Calculated properties

Al1 La2 O6 Sc1 [R3], neutral oxygen interstitial (O_i), 30-atom cell, from the pure elements / HSE06 (remark: doubtful: it includes the strain energy of another functional's geometry) / defect formation enthalpy ΔHf: 0.55 eV
Mg4 Pt2 Y1 [P42/mnm], neutral platinum vacancy (V_Pt), 28-atom cell, from the pure elements / mBEEF (remark: doubtful: it includes the strain energy of another functional's geometry) / defect formation enthalpy ΔHf: 3.00 eV
Au1 Mn2 S4 [Fd-3m], neutral gold on the sulfur site (Au_S), 28-atom cell, from the pure elements / PBEsol / defect formation enthalpy ΔHf: 2.12 eV
Bi1 Ga1 Zn1 [F-43m], neutral nitrogen interstitial (N_i), 24-atom cell, from the pure elements / HSE06 (remark: doubtful: it includes the strain energy of another functional's geometry) / defect formation enthalpy ΔHf: 1.84 eV
Cu1 Ni4 P3 Y2 [P-4m2], neutral copper vacancy (V_Cu), 40-atom cell, from the pure elements / r²SCAN+rVV10 (remark: doubtful: it includes the strain energy of another functional's geometry) / defect formation enthalpy ΔHf: -0.42 eV
Cu9 In2 Sc1 [C2/m], neutral copper vacancy (V_Cu) (site 1 of 3), 36-atom cell, from the pure elements / PBEsol / defect formation enthalpy ΔHf: 0.52 eV
Au2 Ca1 [Imma], neutral nitrogen interstitial (N_i), 24-atom cell, Ca-rich / PBEsol / defect formation enthalpy ΔHf: 1.49 eV
Sc4PSe2S [P2/m], neutral S interstitial, 32-atom cell, from the pure elements / PBEsol / defect formation enthalpy ΔHf: 2.34 eV
RhCo8 [I4/mmm], neutral Co vacancy (next to 10 Co and 2 Rh), 27-atom cell, Rh-rich / PBEsol / defect formation enthalpy ΔHf: 1.92 eV
Co1 Ga4 Ru1 Sc3 [P3], neutral scandium vacancy (V_Sc), 27-atom cell, from the pure elements / optB88-vdW (remark: doubtful: it includes the strain energy of another functional's geometry) / defect formation enthalpy ΔHf: 2.97 eV
Cl6 Co1 Tc1 [P-31m], neutral chlorine vacancy (V_Cl), 24-atom cell, from the pure elements / rVV10 (remark: doubtful) / defect formation enthalpy ΔHf: 2.26 eV
thallium tetrafluoroaluminate (TlAlF4) [C2/c], neutral fluorine vacancy (V_F) (1-fold site), 24-atom cell, from the pure elements / LDA (remark: doubtful: it includes the strain energy of another functional's geometry) / defect formation enthalpy ΔHf: 5.77 eV
La1 Mg4 Sr1 [F-43m], neutral oxygen interstitial (O_i), 24-atom cell, from the pure elements / r²SCAN+D3(BJ)-ATM / defect formation enthalpy ΔHf: -4.93 eV
In4Al4P3As5 [Cm], neutral As-on-Al antisite (next to 1 As and 3 P), 32-atom cell, from the pure elements / r2SCAN / defect formation enthalpy ΔHf: 2.74 eV
copper indium ditelluride (CuInTe2) [Pmn21], neutral copper on the tellurium site (Cu_Te) (next to 3 Cu and 1 In), 32-atom cell, from the pure elements / optPBE-vdW (remark: doubtful: it includes the strain energy of another functional's geometry) / defect formation enthalpy ΔHf: 1.49 eV
Al4 Ir3 Ru3 Ti2 [Imm2], neutral aluminum on the ruthenium site (Al_Ru) (site 2 of 3), 24-atom cell, from the pure elements / HSE06 (remark: doubtful: it includes the strain energy of another functional's geometry) / defect formation enthalpy ΔHf: 1.93 eV